compound, space group, case, method, electronic density of states near the Fermi level (within about 0.2 eV) [states/eV per atom], G_Hill [GPa], isotropic Young's modulus in the Voigt–Reuss–Hill (VRH) scheme [GPa], elastic constant C11 [GPa], elastic constant C12 [GPa], elastic constant C13 [GPa]
LaW2SiGeC, #99, on the lattice of LaCr2SiGeC, DFT (r2SCAN), 0.471, 133.6, 339.5, 523.1, 145.6, 160.1